- copper on the Al sublattice at the Σ3 (111)[1-10] symmetric tilt grain boundary in NiAl with the CsCl structure, 1.76 solute atoms/nm²: DFT-r2SCAN (remark: not checked against measurements; the solute's site lies off the boundary plane) ΔE_seg, most stable site, referenced to the like site in bulk NiAl (negative for binding) -0.01 eV